{"formula": "a-SiO2 functionalized with OH at 4.1 groups/nm²", "case": "O atom (in C2H4O; bonded to C, and to Si of the surface; accepting an H bond from O) of reacted MeCHO (inserted into a surface Si-O bond), surface coverage 0.69 nm⁻²", "xc": "HSE06 ΔSCF on r2SCAN+rVV10 geometries", "remark": "its lab check passed, but had no case like this; one small patch, and a learned potential made the glass; the surface is metastable, as it has a lower form; other products may be lower", "O 1s XPS peak position on a binding-energy scale zeroed at the adsorbate-free surface's vacuum level and calibrated with one measured line [eV]": 538.38, "O 1s BE shift from the substrate signal [eV]": 0.21}